formula & system & theory & remark & CBM depth below vacuum [eV] \\
\hline
tin diiodide & freestanding sheet & LDA & - & 4.33 \\
SnBiInTe4 & sheet & vdW-DF & doubtful & 4.54 \\